r²SCAN+U gives Ti3O5 [C2/m] (at 600 K) a size of cubic forces relative to harmonic forces in per cent for classical thermal motion of 22, a four-phonon scattering as a percentage of all scattering of heat-carrying phonons of 13 and a coherences' conductivity κC as a percentage of total lattice thermal conductivity of 19.
r2SCAN predicts that BaBiAlO₄ [P2₁/m, No. 11] (at a temperature of 300 K) has a size of cubic forces relative to harmonic forces in per cent for classical thermal motion of 16, a four-phonon scattering as a percentage of all scattering of heat-carrying phonons of 23 and a coherences' conductivity κC as a percentage of total lattice thermal conductivity of 20.
r2SCAN gives SmVO₄ [I4₁/a, No. 88] (at a temperature of 300 K) a size of cubic forces relative to harmonic forces in per cent for classical thermal motion of 14, a four-phonon scattering as a percentage of all scattering of heat-carrying phonons of 3 and a coherences' conductivity κC as a percentage of total lattice thermal conductivity of 5.
r2SCAN gives BaZr3O4F6 [Fm-3m] (at 300 K) a size of cubic forces relative to harmonic forces in per cent for classical thermal motion of 13, a four-phonon scattering as a percentage of all scattering of heat-carrying phonons of 5 and a coherences' conductivity κC as a percentage of total lattice thermal conductivity of 12.
r2SCAN gives zinc-blende AlP (at a temperature of 300 K) a size of cubic forces relative to harmonic forces in per cent for classical thermal motion of 16, a four-phonon scattering as a percentage of all scattering of heat-carrying phonons of 9 and a coherences' conductivity κC as a percentage of total lattice thermal conductivity of 0.00.
r2SCAN predicts that La₂Cu₂O₅ [C2/m, No. 12] (at a temperature of 600 K) has a size of cubic forces relative to harmonic forces in per cent for classical thermal motion of 25, a four-phonon scattering as a percentage of all scattering of heat-carrying phonons of 11 and a coherences' conductivity κC as a percentage of total lattice thermal conductivity of 16.
r2SCAN gives CuSeO₄ [P2₁/m, No. 11] (at a temperature of 300 K) a size of cubic forces relative to harmonic forces in per cent for classical thermal motion of 16, a four-phonon scattering as a percentage of all scattering of heat-carrying phonons of 14 and a coherences' conductivity κC as a percentage of total lattice thermal conductivity of 7.
r²SCAN+U gives InV₂O₆ [P1̄, No. 2] (at a temperature of 300 K) a size of cubic forces relative to harmonic forces in per cent for classical thermal motion of 15, a four-phonon scattering as a percentage of all scattering of heat-carrying phonons of 6 and a coherences' conductivity κC as a percentage of total lattice thermal conductivity of 13.